Relaxed structures from a DFT study of the C vacancy at the C core of the 90° Shockley partial in SiC (F-43m)

They can include metastable forms and reference structures, such as a clean host or a free molecule. Learned potentials proposed many of the starting structures, and made any amorphous part.

The defect in the dipole's cell (C287Si288, charge +2), relaxed in r2SCAN:
575
Lattice="15.0888 -15.1411 0.0158 16.9147 15.1411 -0.0209 0 0 12.3218" pbc="T T T"
C 15.712 -12.926 0.025
Si 17.456 -12.28 0.02
C 12.055 -10.416 0.026
C 17.395 -10.398 0.011
Si 13.835 -9.778 0.019
C 8.445 -7.892 0.026
C 13.823 -7.882 0.011
Si 15.607 -7.253 0.005
Si 10.241 -7.249 0.013
Si 6.602 -4.71 0.018
Si 12.09 -4.72 0.003
C 27.808 -2.873 0.041
C 6.529 -2.81 0.013
Si 2.876 -2.204 0.021
Si 24.422 -2.229 0.003
C 2.63 -0.312 0.035
C 29.3 -0.328 0.03
Si 0.806 0.326 0.018
Si 6.045 0.373 0.032
C 27.265 2.171 0.039
Si 29.041 2.828 0.018
C 18.154 4.732 -0.007
C 23.56 4.655 0.034
C 12.862 4.772 -0.005
Si 19.954 5.347 0.001
Si 25.356 5.316 0.018
Si 14.63 5.387 -0.006
C 19.968 7.247 0.003
C 14.632 7.264 0
Si 11.097 7.874 0.006
Si 16.399 7.892 -0.002
Si 21.759 7.873 0.011
C 11.066 9.742 0.025
C 16.36 9.78 0.001
C 21.734 9.781 0.003
Si 12.809 10.389 0.014
Si 18.126 10.407 0
C 18.031 12.3 -0.001
Si 14.444 12.924 0.012
Si 27.453 0.278 0.056
Si 10.936 0.509 0.104
Si 23.558 2.719 0.065
Si 8.787 0.519 1.197
C 22.358 -0.414 1.45
C 20.033 -10.366 1.531
C 16.493 -7.882 1.545
C 21.776 -7.876 1.528
Si 23.545 -7.276 1.534
Si 18.262 -7.248 1.538
C 18.294 -5.367 1.533
C 23.532 -5.426 1.531
C 12.968 -5.349 1.548
Si 20.07 -4.753 1.529
Si 9.366 -4.675 1.516
Si 14.775 -4.728 1.541
C 20.165 -2.87 1.518
C 14.881 -2.833 1.539
C 9.405 -2.736 1.46
Si 21.952 -2.283 1.52
Si 11.327 -2.163 1.524
Si 16.705 -2.203 1.526
C 16.951 -0.316 1.511
Si 13.497 0.345 1.544
Si 18.794 0.309 1.478
Si 30.171 0.32 1.549
C 3.263 2.229 1.543
C 13.642 2.229 1.53
C 18.969 2.197 1.514
C 8.449 2.322 1.47
Si 20.809 2.793 1.519
Si 4.98 2.912 1.518
Si 15.429 2.859 1.528
Si 10.204 2.959 1.524
C 15.493 4.743 1.532
C 20.853 4.699 1.536
C 10.218 4.802 1.53
Si 6.697 5.412 1.504
Si 11.988 5.398 1.534
Si 17.277 5.371 1.533
C 11.983 7.26 1.54
C 17.29 7.261 1.538
Si 13.745 7.889 1.539
Si 19.072 7.887 1.541
C 13.706 9.766 1.545
C 19.041 9.785 1.542
Si 15.458 10.404 1.541
Si 20.821 10.42 1.542
C 15.365 12.29 1.54
Si 17.106 12.931 1.538
C 16.897 14.824 1.536
C 13.058 -12.928 1.573
Si 14.816 -12.29 1.567
C 14.742 -10.403 1.558
Si 11.14 -9.799 1.568
Si 16.506 -9.767 1.551
C 11.134 -7.883 1.557
Si 12.932 -7.252 1.553
Si 7.547 -7.245 1.567
C 7.551 -5.306 1.554
Si 25.26 -4.763 1.569
C 25.191 -2.86 1.614
C 3.827 -2.819 1.564
Si 5.609 -2.161 1.574
Si 26.911 -2.223 1.59
C 26.572 -0.376 1.6
C 5.337 -0.267 1.615
C 11.719 -0.293 1.58
Si 3.469 0.348 1.571
C 24.455 2.064 1.631
Si 26.306 2.743 1.582
C 26.257 4.673 1.559
Si 22.663 5.308 1.567
C 22.672 7.238 1.553
Si 24.255 0.164 1.907
C 9.088 -0.278 2.929
Si 8.591 -2.122 3.035
C 19.605 -0.337 3.02
Si 21.44 0.256 2.967
Si 7.581 2.961 3.02
C 7.581 4.806 3.04
C 15.72 -12.924 3.107
Si 17.463 -12.279 3.101
C 12.064 -10.409 3.106
C 17.398 -10.4 3.091
Si 13.841 -9.774 3.098
Si 19.149 -9.755 3.081
C 8.445 -7.888 3.106
C 13.828 -7.88 3.091
C 19.133 -7.886 3.078
Si 15.611 -7.251 3.085
Si 20.895 -7.269 3.071
Si 10.239 -7.236 3.093
C 15.649 -5.361 3.079
C 20.904 -5.415 3.071
C 10.257 -5.303 3.078
Si 22.669 -4.841 3.075
Si 6.653 -4.655 3.099
Si 12.082 -4.707 3.086
Si 17.436 -4.732 3.072
C 22.682 -3.019 3.07
C 27.832 -2.877 3.101
C 12.161 -2.802 3.09
C 17.544 -2.843 3.064
C 6.648 -2.677 3.097
Si 2.868 -2.206 3.099
Si 14.025 -2.192 3.079
Si 19.344 -2.222 3.053
C 2.636 -0.31 3.1
C 14.287 -0.305 3.092
C 29.338 -0.322 3.079
Si 0.823 0.327 3.092
Si 16.113 0.33 3.063
Si 27.493 0.297 3.073
Si 10.869 0.364 3.096
C 21.687 2.144 3.072
C 11.015 2.246 3.057
C 16.284 2.216 3.063
C 27.276 2.19 3.112
C 5.829 2.345 3.07
Si 18.094 2.842 3.057
Si 29.052 2.837 3.093
Si 12.793 2.87 3.067
C 12.844 4.747 3.071
C 18.16 4.735 3.069
C 23.563 4.653 3.122
Si 25.361 5.322 3.1
Si 9.344 5.415 3.064
Si 14.62 5.374 3.072
Si 19.961 5.352 3.075
C 9.336 7.266 3.065
C 14.626 7.254 3.076
C 19.978 7.26 3.079
Si 11.098 7.883 3.074
Si 16.396 7.887 3.077
Si 21.774 7.891 3.087
C 11.07 9.75 3.083
C 16.358 9.775 3.08
C 21.764 9.821 3.081
Si 12.817 10.388 3.083
Si 18.123 10.405 3.08
C 18.027 12.297 3.077
Si 14.462 12.929 3.076
Si 5.989 0.505 3.192
Si 23.562 2.715 3.172
Si 24.355 -2.331 3.25
C 23.893 -0.521 3.771
Si 8.129 0.522 4.284
C 22.342 -0.499 4.389
Si 14.816 -12.293 4.648
C 14.741 -10.404 4.64
C 20.033 -10.364 4.629
Si 11.155 -9.778 4.645
Si 16.505 -9.768 4.632
C 11.143 -7.87 4.633
C 16.491 -7.884 4.626
C 21.778 -7.878 4.612
Si 18.26 -7.251 4.618
Si 23.547 -7.276 4.625
Si 7.546 -7.243 4.645
Si 12.937 -7.247 4.629
C 18.289 -5.373 4.614
C 23.545 -5.426 4.626
C 7.55 -5.307 4.64
C 12.971 -5.348 4.622
Si 20.062 -4.764 4.608
Si 9.364 -4.675 4.63
Si 14.776 -4.728 4.618
C 20.141 -2.89 4.601
C 3.813 -2.833 4.633
C 14.883 -2.836 4.613
C 9.401 -2.736 4.628
Si 21.914 -2.325 4.589
Si 26.971 -2.259 4.646
Si 5.585 -2.165 4.634
Si 11.296 -2.162 4.647
Si 16.702 -2.203 4.602
C 26.78 -0.369 4.617
C 16.944 -0.316 4.595
Si 13.449 0.35 4.633
Si 18.766 0.315 4.566
Si 30.183 0.317 4.622
C 3.259 2.23 4.63
C 13.634 2.229 4.609
C 18.956 2.203 4.595
C 8.439 2.323 4.556
Si 20.789 2.811 4.597
Si 4.979 2.916 4.627
Si 10.198 2.919 4.591
Si 15.428 2.856 4.604
C 15.492 4.741 4.61
C 20.845 4.712 4.616
C 26.287 4.716 4.641
C 10.214 4.776 4.599
Si 22.656 5.322 4.643
Si 6.698 5.409 4.592
Si 11.982 5.39 4.609
Si 17.277 5.368 4.61
C 22.669 7.246 4.63
C 11.979 7.256 4.613
C 17.288 7.258 4.617
Si 13.744 7.882 4.615
Si 19.071 7.882 4.62
C 13.708 9.755 4.618
C 19.038 9.78 4.619
Si 15.459 10.401 4.619
Si 20.817 10.411 4.621
C 15.369 12.29 4.618
Si 17.112 12.931 4.619
C 16.913 14.825 4.615
C 13.054 -12.931 4.657
Si 25.3 -4.814 4.661
C 25.288 -2.969 4.71
C 5.201 -0.289 4.682
C 11.577 -0.271 4.684
Si 3.423 0.345 4.651
C 24.578 2.134 4.745
Si 26.357 2.814 4.665
Si 25.032 0.257 4.982
C 7.826 -0.29 6.001
Si 21.507 0.261 6.01
C 17.534 -2.843 6.144
Si 8.324 -2.157 6.109
Si 19.333 -2.22 6.128
C 19.628 -0.338 6.074
Si 16.101 0.328 6.133
Si 27.581 0.266 6.149
C 16.278 2.215 6.144
C 21.692 2.157 6.119
C 11.063 2.346 6.147
Si 18.086 2.843 6.137
Si 7.584 2.944 6.108
Si 12.827 2.91 6.148
C 7.579 4.791 6.126
Si 9.344 5.394 6.139
C 9.339 7.242 6.144
C 15.716 -12.926 6.191
Si 17.459 -12.279 6.184
C 12.058 -10.413 6.188
C 17.397 -10.396 6.173
Si 13.838 -9.776 6.181
Si 19.147 -9.74 6.163
C 8.444 -7.885 6.187
C 13.824 -7.881 6.172
C 19.137 -7.87 6.159
Si 15.607 -7.252 6.166
Si 20.905 -7.252 6.153
Si 10.241 -7.246 6.174
C 15.643 -5.361 6.16
C 20.926 -5.382 6.152
C 10.271 -5.329 6.158
Si 22.699 -4.787 6.163
Si 6.602 -4.71 6.179
Si 12.09 -4.719 6.163
Si 17.43 -4.733 6.152
C 22.755 -2.904 6.157
C 27.848 -2.912 6.18
C 6.528 -2.81 6.174
C 12.189 -2.821 6.159
Si 2.878 -2.206 6.183
Si 14.033 -2.199 6.154
C 2.637 -0.313 6.202
C 14.288 -0.311 6.153
C 29.376 -0.336 6.171
Si 0.817 0.326 6.189
Si 6.043 0.371 6.195
C 27.277 2.16 6.202
C 5.874 2.256 6.151
Si 23.55 2.754 6.218
Si 29.05 2.833 6.183
C 18.155 4.733 6.151
C 23.553 4.677 6.189
C 12.861 4.773 6.151
Si 19.955 5.348 6.157
Si 25.355 5.327 6.178
Si 14.63 5.387 6.152
C 19.968 7.248 6.162
C 14.631 7.263 6.157
Si 11.103 7.858 6.162
Si 16.399 7.891 6.158
Si 21.759 7.873 6.17
C 11.081 9.715 6.184
C 16.36 9.778 6.161
C 21.733 9.781 6.164
Si 12.826 10.361 6.163
Si 18.126 10.406 6.162
C 18.033 12.298 6.162
Si 14.473 12.911 6.165
Si 24.526 -2.325 6.299
Si 10.937 0.508 6.265
C 25.066 -0.509 6.766
Si 8.789 0.516 7.357
C 26.58 -0.497 7.53
C 9.405 -2.736 7.621
C 22.147 -0.385 7.599
Si 18.759 0.311 7.635
C 8.449 2.319 7.631
C 13.054 -12.936 7.739
Si 14.814 -12.294 7.732
C 14.738 -10.407 7.72
C 20.031 -10.369 7.693
Si 11.129 -9.809 7.727
Si 16.503 -9.769 7.713
C 11.129 -7.89 7.717
C 16.489 -7.885 7.706
C 21.774 -7.886 7.69
Si 12.928 -7.257 7.713
Si 18.258 -7.251 7.699
Si 23.544 -7.296 7.696
Si 7.545 -7.245 7.729
C 23.539 -5.454 7.696
C 12.963 -5.353 7.708
C 18.287 -5.371 7.693
C 7.55 -5.306 7.716
Si 20.06 -4.755 7.688
Si 9.366 -4.675 7.678
Si 14.769 -4.731 7.701
C 20.138 -2.872 7.674
C 3.826 -2.821 7.728
C 14.873 -2.836 7.698
Si 21.911 -2.276 7.676
Si 26.961 -2.332 7.724
Si 5.608 -2.162 7.736
Si 11.327 -2.163 7.685
Si 16.692 -2.205 7.683
C 11.722 -0.293 7.741
C 16.931 -0.318 7.669
Si 3.469 0.346 7.738
Si 13.5 0.344 7.704
Si 30.168 0.313 7.718
C 3.263 2.227 7.707
C 13.643 2.229 7.69
C 18.959 2.198 7.673
Si 26.266 2.72 7.735
Si 20.795 2.801 7.677
Si 4.979 2.909 7.681
Si 15.431 2.858 7.688
Si 10.204 2.955 7.685
C 15.493 4.743 7.693
C 20.847 4.704 7.697
C 26.244 4.66 7.715
C 10.218 4.796 7.691
Si 22.657 5.314 7.73
Si 6.695 5.405 7.666
Si 11.989 5.389 7.694
Si 17.278 5.369 7.694
C 11.986 7.247 7.703
C 22.669 7.241 7.716
C 17.288 7.26 7.7
Si 13.745 7.881 7.702
Si 19.071 7.885 7.703
C 13.709 9.756 7.709
C 19.04 9.783 7.704
Si 15.46 10.398 7.705
Si 20.82 10.418 7.704
C 15.37 12.284 7.706
Si 17.109 12.928 7.704
C 16.895 14.82 7.707
Si 25.289 -4.849 7.758
C 25.264 -3.014 7.831
C 5.336 -0.268 7.778
C 24.378 2.099 7.808
Si 23.896 0.226 7.973
C 9.09 -0.279 9.09
Si 21.327 0.262 9.136
Si 19.145 -9.759 9.242
C 19.128 -7.892 9.238
Si 15.603 -7.258 9.245
Si 20.889 -7.277 9.23
C 15.64 -5.367 9.239
C 20.893 -5.425 9.227
C 10.255 -5.308 9.239
Si 22.658 -4.859 9.224
Si 12.079 -4.71 9.248
Si 17.425 -4.737 9.232
C 22.658 -3.04 9.203
C 17.524 -2.849 9.223
Si 14.023 -2.195 9.242
Si 19.312 -2.227 9.211
Si 8.592 -2.123 9.196
C 19.536 -0.339 9.192
C 29.256 -0.336 9.22
Si 16.112 0.328 9.231
Si 27.365 0.256 9.195
C 21.65 2.145 9.239
C 11.016 2.244 9.219
C 16.284 2.214 9.227
C 5.829 2.342 9.231
Si 18.092 2.839 9.223
Si 29.025 2.813 9.249
Si 12.795 2.868 9.229
Si 7.581 2.957 9.181
C 12.844 4.744 9.235
C 18.159 4.733 9.232
C 7.58 4.8 9.201
Si 19.96 5.35 9.24
Si 9.343 5.405 9.226
Si 14.62 5.373 9.235
C 9.336 7.251 9.229
C 14.624 7.254 9.243
C 19.978 7.258 9.243
Si 11.105 7.851 9.248
Si 16.395 7.886 9.242
C 16.355 9.775 9.246
C 21.764 9.82 9.244
Si 18.121 10.403 9.244
C 18.024 12.296 9.244
Si 14.455 12.918 9.241
C 15.716 -12.928 9.27
Si 17.46 -12.283 9.263
C 12.046 -10.429 9.265
C 17.394 -10.404 9.253
Si 13.829 -9.786 9.259
C 8.441 -7.896 9.267
C 13.82 -7.89 9.252
Si 10.234 -7.243 9.254
Si 6.652 -4.656 9.262
C 27.838 -2.898 9.276
C 12.16 -2.804 9.252
C 6.648 -2.678 9.259
Si 24.341 -2.373 9.343
Si 2.865 -2.207 9.263
C 2.628 -0.312 9.267
C 14.287 -0.307 9.257
Si 0.811 0.324 9.262
Si 10.871 0.362 9.257
C 27.233 2.151 9.258
Si 23.522 2.725 9.342
C 23.547 4.659 9.295
Si 25.35 5.31 9.261
Si 21.773 7.89 9.252
C 11.085 9.699 9.269
Si 12.819 10.365 9.255
Si 5.991 0.502 9.355
C 23.815 -0.547 9.734
Si 8.13 0.521 10.445
C 22.304 -0.525 10.492
C 20.116 -2.9 10.748
Si 21.882 -2.345 10.715
C 8.439 2.322 10.718
C 13.034 -12.939 10.812
Si 14.803 -12.301 10.806
C 14.732 -10.412 10.8
C 20.031 -10.367 10.79
Si 11.141 -9.797 10.805
Si 16.499 -9.774 10.792
C 11.135 -7.883 10.793
C 16.485 -7.889 10.786
C 21.774 -7.883 10.771
Si 12.931 -7.255 10.791
Si 18.253 -7.257 10.777
Si 23.543 -7.283 10.782
Si 7.545 -7.248 10.807
C 12.968 -5.354 10.783
C 18.279 -5.38 10.772
C 23.534 -5.435 10.778
C 7.55 -5.31 10.801
Si 20.05 -4.773 10.763
Si 25.285 -4.822 10.814
Si 9.364 -4.677 10.791
Si 14.773 -4.732 10.78
C 25.256 -2.974 10.832
C 3.813 -2.834 10.795
C 14.881 -2.839 10.777
C 9.402 -2.738 10.789
Si 26.941 -2.271 10.808
Si 5.584 -2.166 10.796
Si 11.296 -2.163 10.81
Si 16.7 -2.206 10.77
C 26.676 -0.391 10.807
C 5.2 -0.29 10.844
C 11.578 -0.272 10.846
C 16.942 -0.319 10.771
Si 3.422 0.345 10.812
Si 13.451 0.349 10.797
Si 18.762 0.311 10.753
Si 30.112 0.31 10.785
C 3.259 2.229 10.79
C 13.634 2.228 10.773
C 18.952 2.2 10.768
Si 20.783 2.805 10.774
Si 26.321 2.765 10.827
Si 4.979 2.914 10.787
Si 10.198 2.918 10.753
Si 15.428 2.854 10.768
C 15.492 4.74 10.774
C 20.843 4.707 10.786
C 26.267 4.683 10.798
C 10.214 4.774 10.763
Si 22.653 5.32 10.815
Si 6.696 5.405 10.752
Si 11.984 5.385 10.778
Si 17.277 5.367 10.774
C 11.982 7.248 10.789
C 22.667 7.244 10.797
C 17.289 7.257 10.779
Si 13.742 7.883 10.786
Si 19.071 7.881 10.783
C 13.704 9.761 10.796
C 19.038 9.778 10.782
Si 15.454 10.404 10.787
Si 20.817 10.411 10.783
C 15.356 12.295 10.789
Si 17.099 12.931 10.784
C 16.87 14.824 10.776
C 24.533 2.06 10.913
Si 24.857 0.094 11.06
C 7.828 -0.29 12.162
Si 21.597 0.236 12.187
Si 19.145 -9.741 12.323
C 19.134 -7.873 12.318
Si 20.901 -7.256 12.311
C 15.644 -5.362 12.322
C 20.916 -5.389 12.307
C 10.271 -5.332 12.319
Si 22.683 -4.794 12.309
Si 17.433 -4.734 12.315
C 22.71 -2.925 12.282
C 12.19 -2.822 12.322
C 17.543 -2.844 12.309
Si 8.325 -2.158 12.27
Si 14.034 -2.199 12.318
Si 19.348 -2.225 12.294
C 14.289 -0.311 12.319
C 19.678 -0.346 12.251
Si 16.103 0.327 12.304
C 21.707 2.138 12.29
C 16.278 2.214 12.309
C 5.875 2.257 12.312
C 11.062 2.346 12.309
Si 18.086 2.843 12.306
Si 7.585 2.946 12.268
Si 12.827 2.91 12.312
C 7.579 4.794 12.287
Si 9.344 5.4 12.301
C 9.337 7.25 12.306
